- monoclinic ordered Ga0.125Al0.875N (Cm), Li dopant on an Al site, alloy with ordered site occupancy, 2a crystallographic site with 4 adjacent nitrogen atoms, 1.90 Å away on average: r2SCAN with HSE06 band edges (remark: a further charge may be stable) q_max (stable charge states) 0.00 e
- cubic scandia, Co at an interstitial site: DD-RSH-CAM (remark: a lower state may be missing; a charge may not be stable; the carriers may be the host's own; this method missed its lab check) q_max (stable charge states) 5 e
- cubic zinc sulphide, Fe dopant on a Zn site: DD-RSH-CAM (remark: this method missed its lab check) q_max (stable charge states) 1 e, minimum stable charge q_min 0.00 e
- stibnite antimony sulfide, Ag at an interstitial site: r2SCAN+rVV10 with HSE06 band edges (remark: a lower state may be missing; a further charge may be stable) q_max (stable charge states) 3 e, minimum stable charge q_min -1 e
- monoclinic BiSbTe3 (P2/m), Be dopant on a Bi site, ordered alloy: DD-RSH-CAM (remark: this method missed its lab check) q_max (stable charge states) 0.00 e, minimum stable charge q_min -1 e
- monoclinic ordered Sc0.125Al0.875N (Cm), Pd at an interstitial site, ordered alloy: DD-RSH-CAM (remark: a lower state may be missing; a further charge may be stable; this method missed its lab check) q_max (stable charge states) 4 e
- cubic boron arsenide, Ag dopant on a B site: r2SCAN with HSE06 band edges (remark: a further charge may be stable) q_max (stable charge states) 1 e
- InAl3As4 (P-43m), Cr on Al's site, an ordered alloy: r2SCAN with HSE06 band edges (remark: this method missed its lab check) q_max (stable charge states) 1 e
- P on S's site in free-standing monolayer MoS2 (2H) under 4% biaxial tension: dielectric-dependent range-separated hybrid r2SCAN (remark: a charge is only barely stable) upper end of the range of stable charges 1 e, most negative thermodynamically stable charge -1 e
- In3AlAs4 (P-43m), Au on In's site, an ordered alloy: r2SCAN+rVV10 with HSE06 band edges q_max (stable charge states) 0.00 e
- cubic ordered AlSb0.75As0.25 (P-43m), Cd dopant on an Al site, ordered alloy: r2SCAN+rVV10 with HSE06 band edges (remark: a further charge may be stable; this method missed its lab check) q_max (stable charge states) 0.00 e, minimum stable charge q_min -1 e
- antiferroelectric PZO, Ag at an interstitial site: r2SCAN with HSE06 band edges (remark: a lower state may be missing; a further charge may be stable; the carriers may be the host's own) q_max (stable charge states) 3 e, minimum stable charge q_min -1 e